Q: What does PBE give for GaAlAsP (space group Pm) (3 + 3 superlattice)?
A: The orientationally averaged effective hole mass (harmonic average) is 0.264 m_e.

Q: What does PBEsol give for cobalt nickel nitride (Co<sub>3</sub>Ni<sub>3</sub>N<sub>2</sub>) (space group No. 150) (superlattice with 1/1 periodicity)?
A: The volume is 9.3 Å³ per atom.

Q: What does PBE give for La<sub>2</sub>Y<sub>2</sub>SbBi<sub>3</sub> (space group No. 25) (superlattice with 2/2 periodicity)?
A: The ρ is 7.388 g/cm³, the mean nearest-neighbor separation is 3.186 Å, the cell length a is 6.486 Å, the cell length b is 9.161 Å, the lattice parameter c is 9.111 Å and the average nearest-neighbor distance around La (CN = 6) is 3.275 Å.

Q: What does LDA (VWN) give for ordered EuSe<sub>0.5</sub>Te<sub>0.5</sub> (space group No. 123)?
A: The calculated bandgap is 0.00 eV.